DFT results

1. monoclinic (P21/c) Hf0.5Zr0.5O2 with Ga on 6.25% of the cation sites and F on 3.12% of the anion sites, stress-free, one quasi-random Hf15Zr15Ga2O62F2 cell: r2SCAN+rVV10 average Born effective charge of Ga 3.55 e, average Born effective charge of Hf 5.14 e, average Born effective charge of Zr 5.23 e, average Born effective charge of O -2.57 e, average Born effective charge of F -1.52 e